Simulation summary

Crystal	Symmetry	Functional	Absorption cross section per unit volume of a small sphere in water from 400 to 700 nm [μm²/μm³]	Absorption cross section per unit volume of a small sphere in water from 700 to 1350 nm [μm²/μm³]
La2RhCu2	C2/m	r2SCAN	16	5.7
BaMgGa2Al2	P-3m1	r2SCAN	13	5.5
Sr2Ir3PdGe4	P-4m2	r2SCAN	27	4.6
PdSe	R3m	r2SCAN	23	4.7
Ta6Nb5Au	Immm	r2SCAN	14	3.2
La3Ga2Ge4	C2/m	r2SCAN	14	5.5
ScHf3As4	I4/mmm	r2SCAN	16	13
Y2Pt4InGa3	P-4m2	r2SCAN	23	5.1
Hf4Ni2Al5	P2/m	r2SCAN	13	4.8
LaScIr	Pnma	r2SCAN	15	6.8
Sc3Bi2Se	C2/m	r2SCAN+rVV10	14	6.7
Ca2Ir2Zn3Ga	Cm	r2SCAN	17	5.3
LuOs2Al10	Cmcm	r2SCAN	8.8	3.6
LaNiAgGa2	P4/nmm	r2SCAN	24	5.4
Sr2Rh3AgSn4	P-4m2	r2SCAN	32	5.9
Ca3AgZn3	C2/m	r2SCAN	34	3.7
Pd5GaSe	P4/mmm	r2SCAN	17	3.3
Pt3Cu2Ag	P-3m1	r2SCAN	19	3.6
BaRhIn	C2/m	r2SCAN	23	5.8
SrPdAu	C2/m	r2SCAN	20	8.4
Sc4MgCu2Au	R-3m	r2SCAN	23	8.3
La4SiSe2S	P2/m	r2SCAN+rVV10	18	17
Pd8Pt2Sn	C2/m	r2SCAN	16	3.1
Mn2GaN	C2/m	r2SCAN	16	5.0
YTeS	Immm	r2SCAN+rVV10	16	2.1
ScCuB4	Pbam	r2SCAN	16	8.1
Sc3RuPt2	P4/mmm	r2SCAN	21	4.9
YAuZn	P-62m	r2SCAN	20	6.5
NdCu2Ge2	I4/mmm	r2SCAN	16	6.0
YSc3Hf2N6	C2/m	r2SCAN	16	29
MgIr3B4	Cmcm	r2SCAN	9.2	5.3
Ca2IrCu2	C2/c	r2SCAN	20	6.3